| Crystal | Symmetry | System | Functional | Remark | Result |
|---|---|---|---|---|---|
| Sn₂Si₃C₂Ge₃ | R3m | -1.2% (0001) biaxial strain | SevenNet-l3i5 (machine-learned potential) | doubtful: it relaxed to a cell whose proportions differ from the given one's by over 8% | E_strained − E_unstrained 0.753 meV atom⁻¹; ⟨σ∥⟩ (tension positive) -0.546 GPa |
| ceria (CeO₂) | Fm3̄m | biaxially strained by +1% in the (001) plane, cell otherwise fixed | PBEsol | - | E_strained − E_unstrained 3.234 meV atom⁻¹; ⟨σ∥⟩ (tension positive) 4.472 GPa |
| Mg₃SeTe₂ | Imm2 | +1.5% (010) biaxial strain | LDA | - | E_strained − E_unstrained 2.500 meV atom⁻¹; ⟨σ∥⟩ (tension positive) 0.993 GPa |
| InGaPAs | R3m | uniaxially strained by +0.75% along [0001] | GFN1-xTB (tight binding) | - | E_strained − E_unstrained 0.412 meV atom⁻¹; σ_uniaxial (tensile > 0) 0.717 GPa |
| TiV₂ | Fd3̄m | uniaxially strained by +1.5% along [111] | PET-OMat-S (machine-learned potential) | - | E_strained − E_unstrained 0.025 meV atom⁻¹; σ_uniaxial (tensile > 0) -0.053 GPa |
| Pb₂Sn₄Se₃Te₃ | P2/m | biaxially strained by -3.6% in the (001) plane, cell otherwise fixed | PBEsol | - | E_strained − E_unstrained 28.54 meV atom⁻¹; ⟨σ∥⟩ (tension positive) -4.629 GPa |
| K2FeCoSe4 | C2 | -2.4% biaxial strain in the (001) plane | MACE-MPA-0 (machine-learned potential) | - | E_strained − E_unstrained 2.991 meV atom⁻¹; ⟨σ∥⟩ (tension positive) -0.740 GPa |
| SnGeSi₁₄ | P4̄2m | uniaxially strained by -1.5% along [100] | PET-MAD-S 1.6 (machine-learned potential) | - | E_strained − E_unstrained 1.348 meV atom⁻¹; σ_uniaxial (tensile > 0) -1.386 GPa |